First-principles data

According to r²SCAN with spin-orbit coupling, self-consistent, LaMnOsO6 (P312) has a self-consistent r2SCAN magnetocrystalline anisotropy constant K of 17.17 MJ/m³ and an E_MCA per magnetic atom (self-consistent r2SCAN+SOC) of 6.266 meV.
At the r²SCAN with spin-orbit coupling, self-consistent level, Ba2FeOsO6 (Fm-3m) shows a self-consistent r2SCAN magnetocrystalline anisotropy constant K of 7.45 MJ/m³ and an E_MCA per magnetic atom (self-consistent r2SCAN+SOC) of 3.027 meV.
According to r²SCAN with spin-orbit coupling, self-consistent, Ta4MnFe3 (P4/mmm) has a self-consistent r2SCAN magnetocrystalline anisotropy constant K of 0.67 MJ/m³ and an E_MCA per magnetic atom (self-consistent r2SCAN+SOC) of 0.160 meV.
According to r²SCAN with spin-orbit coupling, self-consistent, HgTcF6 (P4/m) has a self-consistent r2SCAN magnetocrystalline anisotropy constant K of -0.14 MJ/m³ and an E_MCA per magnetic atom (self-consistent r2SCAN+SOC) of -0.125 meV.
At the r²SCAN with spin-orbit coupling, self-consistent level, Rb2MnBr6 (Fm-3m) shows a self-consistent r2SCAN magnetocrystalline anisotropy constant K of -0.13 MJ/m³ and an E_MCA per magnetic atom (self-consistent r2SCAN+SOC) of -0.228 meV.
According to r²SCAN with spin-orbit coupling, self-consistent, MgTcO3 (R-3) has a self-consistent r2SCAN magnetocrystalline anisotropy constant K of 0.18 MJ/m³ and an E_MCA per magnetic atom (self-consistent r2SCAN+SOC) of 0.058 meV.
At the r²SCAN with spin-orbit coupling, self-consistent level, FeNiPt2 (I4/mmm) shows a self-consistent r2SCAN magnetocrystalline anisotropy constant K of 2.75 MJ/m³ and an E_MCA per magnetic atom (self-consistent r2SCAN+SOC) of 0.464 meV.
According to r²SCAN with spin-orbit coupling, self-consistent, fct CoPt has a self-consistent r2SCAN magnetocrystalline anisotropy constant K of 3.99 MJ/m³ and an E_MCA per magnetic atom (self-consistent r2SCAN+SOC) of 0.665 meV.
At the r²SCAN with spin-orbit coupling, self-consistent level, LaCrIrO6 (P312) shows a self-consistent r2SCAN magnetocrystalline anisotropy constant K of 21.32 MJ/m³ and an E_MCA per magnetic atom (self-consistent r2SCAN+SOC) of 7.868 meV.
According to r²SCAN with spin-orbit coupling, self-consistent, KOsO3 (R-3m) has a self-consistent r2SCAN magnetocrystalline anisotropy constant K of -22.32 MJ/m³ and an E_MCA per magnetic atom (self-consistent r2SCAN+SOC) of -9.521 meV.
According to r²SCAN with spin-orbit coupling, self-consistent, MnOsSi (Pnma) has a self-consistent r2SCAN magnetocrystalline anisotropy constant K of 0.42 MJ/m³ and an E_MCA per magnetic atom (self-consistent r2SCAN+SOC) of 0.112 meV.
According to r²SCAN with spin-orbit coupling, self-consistent, VIrSi (Pnma) has a self-consistent r2SCAN magnetocrystalline anisotropy constant K of 0.77 MJ/m³ and an E_MCA per magnetic atom (self-consistent r2SCAN+SOC) of 0.201 meV.
At the r²SCAN with spin-orbit coupling, self-consistent level, MnTcO3 (R-3) shows a self-consistent r2SCAN magnetocrystalline anisotropy constant K of 1.21 MJ/m³ and an E_MCA per magnetic atom (self-consistent r2SCAN+SOC) of 0.214 meV.
According to r²SCAN with spin-orbit coupling, self-consistent, RbRuBr6 (R-3m) has a self-consistent r2SCAN magnetocrystalline anisotropy constant K of 1.75 MJ/m³ and an E_MCA per magnetic atom (self-consistent r2SCAN+SOC) of 2.685 meV.
At the r²SCAN with spin-orbit coupling, self-consistent level, BiFeO3 (P4mm) shows a self-consistent r2SCAN magnetocrystalline anisotropy constant K of -1.71 MJ/m³ and an E_MCA per magnetic atom (self-consistent r2SCAN+SOC) of -0.709 meV.
According to r²SCAN with spin-orbit coupling, self-consistent, Ta2Co4RhIr (P4/mmm) has a self-consistent r2SCAN magnetocrystalline anisotropy constant K of 4.54 MJ/m³ and an E_MCA per magnetic atom (self-consistent r2SCAN+SOC) of 0.735 meV.